Computed values

A surface F atom (bonded to Si, and to Zr of the adsorbate; level with the adsorbate-free surface's top heavy atom) beside intact adsorbed ZrCl4 on β-Si3N4(0001) with 6.0 F and 6.0 NH per nm² (coverage 0.67 per nm²) was studied in PBEsol ΔSCF on r²SCAN+rVV10 geometries (remark: its lab check passed, but had no case like this), where its BE(F 1s) relative to E_vac of the surface prior to adsorption (single-line experimental calibration) equals 692.31 eV.
An F atom (bonded to 2 Hf of the surface) of reacted ClF3 (split into ClF2 (on Hf) and F (on Hf)) on amorphous HfO2 with 6.7 F per nm² (coverage 0.84 per nm²) was studied in r²SCAN ΔSCF on r²SCAN+rVV10 geometries (remark: its lab check passed, but had no case like this; one small patch, and a learned potential made the glass; the surface is metastable, as it has a lower form; other products may be lower), where its BE(F 1s) relative to E_vac of the surface prior to adsorption (single-line experimental calibration) equals 689.99 eV.
Within r²SCAN ΔSCF on r²SCAN+rVV10 geometries, an F atom (in F4S, which has no bond to the surface; bonded to S; F-S 1.55 Å; one of 2 alike) of reacted SF6 (split into F4S (with no bond to the surface) and 2 × F (on Si)) on Si(100)-(2×1) with the dangling bond of every dimer atom saturated by one F (coverage 0.85 per nm²) (remark: its lab check passed, but had no case like this; other products may be lower; less sure, as electrons probably drifted into a level that the hole pulls down) is found to have a BE(F 1s) relative to E_vac of the surface prior to adsorption (single-line experimental calibration) of 694.31 eV.